Calculated properties

Q: What does r2SCAN give for LiCaRuGa$_3$ (R3m, No. 160) (biaxially strained by -0.75% in the (0001) plane)?
A: The DOS near E$_F$ (about ±0.2 eV) is 0.572 states/eV per atom, the strain energy per atom is 0.904 meV per atom and the mean biaxial stress (tension positive) is -1.135 GPa.

Task: estimate the optPBE-vdW result for RuPSe (P2$_1$/c, No. 14) (at 12 gigapascals).
Answer: V/N 15.8 Å^3/atom

Q: What does B3LYP give for LuYO3 (P21/m) (on the lattice of LaYO3)?
A: The theoretical band gap E$_g$ is 4.74 eV.

Q: What does PET-MAD-S 1.6 (machine-learned potential) give for Ba2AuN (R3m, rhombohedral)?
A: The c$_{11}$ is 39.18 GPa, the c$_{12}$ is 43.61 GPa, the c$_{13}$ is 29.41 GPa, the c$_{33}$ is 76.93 GPa and the c$_{44}$ is 16.44 GPa.

Q: What does PET-OMAD-S (machine-learned potential) give for PdMgF$_6$ (R-3, No. 148) (at the lattice parameters of PdZnF$_6$)?
A: The lowest zone-center optical phonon frequency (negative if imaginary) is 128.4 cm⁻¹.

Task: estimate the HSE06 result for Y2In (P63/mmc) (+1.2% uniaxial strain along [1-100]).
Answer: lowest zone-center optical phonon frequency (negative if imaginary) 66.98 cm⁻¹

Task: estimate the PET-OMAD-S (machine-learned potential) result for TaMo$_5$ (Cmmm, No. 65) (biaxially strained by +2% in the (001) plane).
Answer: V/N 16.0 Å^3/atom

Q: What does PBEsol give for Ta$_2$Nb$_2$Pt (Cm, No. 8)?
A: The DOS near E$_F$ (about ±0.2 eV) is 0.785 states/eV per atom.